DFT results

| crystal | symmetry | system | functional | ΔE_f [eV] |
|---|---|---|---|---|
| CuAl3 | P4/mmm | neutral Al vacancy (next to 8 Al and 4 Cu), 32-atom cell, Cu-rich | DFT (PBE) | 0.91 |